DFT-r2SCAN run on ZnGaAlS4 (I-4, tetragonal) finished: compression modulus = 51 GPa
DFT-r2SCAN run on ScHfGa3 (Cmcm) finished: compression modulus = 105 GPa
DFT-r2SCAN run on Hf4RhIr2 (R-3m, rhombohedral) finished: compression modulus = 180 GPa
r2SCAN+rVV10 run on In2Te3 (I41md) finished: compression modulus = 15 GPa